Simulation summary

TaWSe4 (P-6m2)
functional: optB88-vdW
density of states within about 0.4 eV of the Fermi level: 0.365 states/eV per atom

Ga2SeS (P-3m1, no. 164), free-standing 2D crystal, 1-layer
functional: HSE06@PBE
calculated band gap: 3.13 eV

TaNb5As3P3 (Cm)
functional: GGA-PBEsol
formation energy: -0.90 eV per atom

TaSi (P63/mmc), (0001) surface, 4.9 Å film
functional: GGA-PBEsol
remark: doubtful: it includes the strain energy of another functional's geometry
surface energy: 1.55 J/m²